Si, complex of Zn on a lattice site and O at an interstitial site, charge -1, spin 1/2, about Cs symmetry, nucleus: Si with 1 O at 1.63 Å, 2 Si at 2.32 Å and 1 Zn at 2.48 Å, with the most spin by DD-PBE0 on HSE06 geometries -> net spin on the atom (in its Voronoi cell) 0.245 electrons